DFT results

Task: estimate the r2SCAN result for a (001)-oriented surface of Mg₅Ca₃Si₈O₂₄ (P1).
Answer: specific surface energy 1.1 J m-2

Task: estimate the HSE06 result for RbLiSe (P4/nmm).
Answer: calculated direct band gap 3.45 eV

Q: What does Boltzmann equation in r2SCAN give for AgCdGaTe3 (Cm)?
A: The off-diagonal share of κ_lat at 300 K with the r2SCAN meta-GGA is 3.45 %, the highest-to-lowest directional ratio of lattice thermal conductivity κ_l at 300 K obtained by solving the BTE with r2SCAN force constants is 1.27, the worst-direction phonon thermal conductivity k_ph at 300 K (Boltzmann transport, r2SCAN) is 1.74 W/(m·K), the r2SCAN average phonon linewidth-to-frequency ratio at 300 K is 3.3 % and the Tr(κ_L)/3 at 300 K from DFT (r2SCAN) and the Boltzmann transport equation is 1.92 W/(m·K).

Q: What does PBE0 give for Sr₂Na₃SbO₆ (Fddd)?
A: The volume per atom is 14 Å³/atom.

Q: What does Boltzmann equation in r2SCAN+rVV10 give for AgSbTe (Pnma) (temperature: 300)?
A: The average frequency-normalised phonon linewidth at 300 K (Boltzmann transport, r2SCAN) is 4.75 % and the Wigner coherence term as a fraction of the total lattice thermal conductivity at 300 K (r2SCAN, Boltzmann transport) is 8.10 %.

Q: What does strained cells' stresses (r2SCAN) give for HgAg₂GeS₄ (Pc)?
A: The input longitudinal modulus for the AMSET calculation is 77 GPa.

Task: estimate the r2SCAN result for BaSi₆N₈ (Imm2).
Answer: crystallographic density D_x 3.86 g/cm^3, E_compound − E_competing phases -12 meV atom⁻¹ and cohesive energy 5.88 eV per atom

Task: estimate the r2SCAN, from the Fermi surface result for TlHf₂C MAX phase.
Answer: ⟨ω_p⟩ 4.20 eV

Task: estimate the r2SCAN, with a whole hole result for Cu₃GdSr₂O₇ (Pmmm) (remark: may be 1 to 2 eV off in a magnet with no gap).
Answer: O K-edge first-peak energy with a full core hole 529.3 eV, energy of the first inflection in the oxygen K-edge XANES in the full core-hole (FCH) approximation 528.0 eV and position of the most intense feature in the oxygen K-edge spectrum calculated with a full 1s hole 535.6 eV

Q: What does r2SCAN+U give for TiCu₆O₈ (I422)?
A: The bulk elastic modulus is 150 GPa.

Task: estimate the the Boltzmann equation for a metal (on r2SCAN's electron-phonon coupling, with PBEsol's spin-orbit correction) result for CuAu2AsTe4 (I-42m).
Answer: electronic mean free path ℓ at T = 300 K from r²SCAN, with any spin–orbit coupling correction included 2.7 nm, phonon-limited electrical resistivity at 300 K (r2SCAN, including any spin-orbit correction) 170.32 μΩ·cm, r2SCAN square-wire resistivity ρ (w = 8 nm, T = 300 K, any SOC correction included) 199.2 μΩ·cm, electron momentum relaxation time at 300 K (Drude model) 6.27 fs, resistivity anisotropy ρ_max/ρ_min (r2SCAN, with any spin-orbit correction) 1.28 and electrical resistivity due to phonon scattering at 300 K in the direction of highest conductivity (r²SCAN plus any spin-orbit coupling correction) 158.02 μΩ·cm

Q: What does G₀W₀@PBEsol give for PdGeSe (P2₁3) (start: PBEsol)?
A: The excited-electron lifetime at 2 eV from one-shot GW on top of PBEsol is 11.4 fs, the electron IMFP at 2 eV from PBEsol-based G0W0 is 4.1 nm, the G0W0/PBEsol hot-hole lifetime at 2 eV is 9.3 fs, the hole λ_inel (2 eV, G₀W₀ on PBEsol) is 2.6 nm and the electron IMFP at 5 eV from PBEsol-based G0W0 is 0.7 nm.

Q: What does r2SCAN+D4 give for GaN₂H₆F₃ (C2/m)?
A: The calculated electronic band gap is 6.2 eV.

Task: estimate the HSE06 result for TiHfBa₂O₆ (Fm-3m) (temperature: 300).
Answer: largest eigenvalue of the κ_l tensor at 300 K (HSE06 + BTE) 6.58 W/(m·K), isotropic average of κ_l at 300 K in the absence of isotopic disorder (HSE06 Boltzmann transport calculation) 6.61 W/(m·K), HSE06-BTE ratio of four-phonon to total scattering for heat-conducting modes at T = 300 K 10.1 %, phonon mean free path at which the normalized cumulative κ_L reaches 0.5 (BTE with HSE06, T = 300 K) 11.7 nm, a-axis lattice thermal conductivity at 300 K (BTE, HSE06) 6.58 W/(m·K) and HSE06 phonon thermal conductivity in the b direction at 300 K from Boltzmann transport theory 6.58 W/(m·K)

Task: estimate the r2SCAN+rVV10, with independent particles result for Ge₂Te₃ (P-1) (gap: own, wavelength: 365, period: 100, width: 30, height: 150).
Answer: film n at 365 nm 3.12 and imaginary part of the film's refractive index at 365 nm 1.67

Q: What does r2SCANh give for Nb₂Ba₄O₉ (P6₃/m)?
A: The calculated direct band gap is 4.98 eV, the calculated band gap including spin-orbit coupling is 4.98 eV, the crystallographic density D_x is 5.52 g/cm^3 and the E_compound − E_competing phases is -8 meV atom⁻¹.

Q: What does r2SCAN give for Al₂GeS (I-42d)?
A: The net magnetization is 0.0 Bohr magnetons per atom.

Task: estimate the Meep, on r2SCAN+rVV10 result for Bi₂Cd₂Ba₃Sb₂ (C2/m).
Answer: wire-grid PER at 248 nm 22.0 dB and wire-grid polarizer transmittance at 248 nm 45 %

Q: What does Boltzmann equation in r2SCAN+rVV10, with Ga's mass set to 27 give for chalcopyrite copper gallium telluride (temperature: 300, mass of: Ga, mass: 27.0)?
A: The relative coherence contribution to the lattice thermal conductivity at 300 K (BTE, r2SCAN, one element's mass changed) is 1.13 %, the four-phonon scattering fraction for heat-carrying modes at 300 K from the Boltzmann transport equation with r2SCAN and an altered atomic mass for one element is 15.9 %, the phonon mean free path at 50% cumulative lattice thermal conductivity at 300 K (BTE, r2SCAN, one element's mass changed) is 178.6 nm, the κ_L along a at 300 K (BTE, r2SCAN, one element's mass modified) is 12.53 W/(m·K), the κ_l,b (300 K, BTE, r2SCAN, mass substitution on one element) is 12.53 W/(m·K) and the lattice thermal conductivity along the c axis at 300 K (BTE, r2SCAN, one element's mass modified) is 11.87 W/(m·K).

Task: estimate the r2SCAN result for PbZr₂Tm (Cmcm).
Answer: crystallographic density D_x 9.05 g/cm^3, E_compound − E_competing phases -14 meV atom⁻¹ and DOS(E_F) 0.35 per eV per atom

Q: What does HSEsol give for LaAgF4 (P-6)?
A: The calculated electronic band gap is 4.8 eV.

Q: What does r2SCAN give for SnTi₉O₂₀ (I-4)?
A: The crystallographic density D_x is 4.13 g/cm^3, the E_compound − E_competing phases is 18 meV atom⁻¹ and the cohesive energy is 6.56 eV per atom.

Task: estimate the r2SCAN result for C54 titanium disilicide (Fddd).
Answer: net magnetization 0.0 Bohr magnetons per atom

Task: estimate the r2SCAN+rVV10 result for CaBaBr₄ (P2/c).
Answer: net magnetization 0.0 Bohr magnetons per atom

Q: What does r2SCAN+rVV10 give for Co₇Ta₆ μ phase?
A: The net transport spin polarization along the majority-spin direction is 0.00 %, the rms group velocity of electrons at the Fermi energy is 1.26 10⁵ m/s, the minimum directional plasma frequency is 1.28 eV, the ρ_0λ is 26.4 10⁻¹⁶ Ω m², the minimum ρλ over the transport axes is 22.8 10⁻¹⁶ Ω m² and the resistivity times electron mean free path along the axis where the product is largest is 38.4 10⁻¹⁶ Ω m².

Q: What does HSE06 give for LaYO2(O2) (Cm) (temperature: 600)?
A: The largest eigenvalue of the κ_l tensor at 600 K (HSE06 + BTE) is 4.01 W/(m·K), the isotropic average of κ_l at 600 K in the absence of isotopic disorder (HSE06 Boltzmann transport calculation) is 3.61 W/(m·K), the HSE06-BTE ratio of four-phonon to total scattering for heat-conducting modes at T = 600 K is 10.4 %, the phonon mean free path at which the normalized cumulative κ_L reaches 0.5 (BTE with HSE06, T = 600 K) is 11.7 nm, the a-axis lattice thermal conductivity at 600 K (BTE, HSE06) is 3.96 W/(m·K) and the HSE06 phonon thermal conductivity in the b direction at 600 K from Boltzmann transport theory is 3.81 W/(m·K).

Q: What does r2SCAN give for HoS₂H (P2₁/m)?
A: The heat of formation is -1.6 eV per atom.

Task: estimate the r2SCAN result for Zn₂Mg₄Li₃ (P-3m1).
Answer: heat of formation -0.1 eV per atom

Q: What does r2SCAN give for the (10-11) surface of Ti4Co3 (R-3)?
A: The specific surface energy is 2.3 J m-2.

Task: estimate the HSE06 result for In₂CuAsSe₂ (I-4m2).
Answer: calculated direct band gap 0.52 eV

Q: What does Boltzmann equation in r2SCAN+U, with V's mass set to 24.3 give for VMg₄O₅ (C2/m) (temperature: 300, mass of: V, mass: 24.3)?
A: The average phonon linewidth-to-frequency ratio at 300 K from the r2SCAN+U Boltzmann transport equation with the mass of one element modified is 0.61 %, the relative coherence contribution to the lattice thermal conductivity at 300 K (BTE, r2SCAN+U, mass of one element modified) is 2.12 %, the ratio of four-phonon to total scattering for heat-transporting modes at T = 300 K in an r2SCAN+U BTE calculation with the mass of one atomic species altered is 8.6 % and the phonon mean free path at 50% cumulative lattice thermal conductivity at 300 K (BTE, r2SCAN+U, one element's mass changed) is 39.2 nm.

Q: What does r2SCAN+rVV10 give for K₂As₂P (Fmmm)?
A: The shear elastic modulus is 10 GPa and the tensile modulus is 26 GPa.